DFT results

| compound | space group | method | effective density of valence states at 300 K [per cm³] | distance to the next valence band of its spin [eV] | distance to the valence top of the other spin [eV] |
|---|---|---|---|---|---|
| K₂NpPuSe₄ | P2/m | r2SCAN+rVV10 | 3.2e+19 | 0.31 | 1.75 |
| Ba₆Mn₂Na₂O₁₇Ta₂ | P-3m1 | r2SCAN+U | 3e+20 | 0.00 | 0.05 |
| Er2CuGe4O12 | P-1 | r2SCAN | 2e+20 | 0.45 | 0.20 |
| CrO₄U | Pbcn | r2SCAN+U | 9.7e+20 | 0.00 | 1.03 |